Crystal	Space group	Case	Method	Remark	Result
Cu4Y4O9	R3m, #160	-	r2SCAN	the magnetic order is undecided	magnetic moment per atom 0.1 μ_B/atom
Bi4Ba2Rb2O11	Pmm2, #25	-	r2SCAN	-	magnetic moment per atom 0.0 μ_B/atom
PtNa2Se2	Cmmm, #65	-	r²SCAN+rVV10	-	ρ 5.73 g/cc; energy of cohesion 3.65 eV/atom
ZnCuZr	Imma, #74	compare: structure	PBE	-	DFT-PBE atomic volume 16.15 Å3/atom; formation energy (DFT-PBE) -0.207 eV/atom; largest atom-resolved magnetic moment from GGA-PBE 0.59 μ_B